Simulation summary

r2SCAN ΔSCF gives a substitutional Mg impurity at the In site complexed with a substitutional Be impurity at the In site in indium phosphide (charge 0, atom: Be with 4 P at 2.16 to 2.21 Å, part of the defect) (remark: such values missed their lab check, which had only other elements; one k-point can split like atoms by about 0.3 eV; functionals differ on Be's initial-state shifts) a Be 1s initial-state CLS vs. Be_In (q = -1) of 0.07 eV and a core-hole screening contribution to the Be 1s binding-energy shift with respect to substitutional Be_In with charge -1 of 0.01 eV.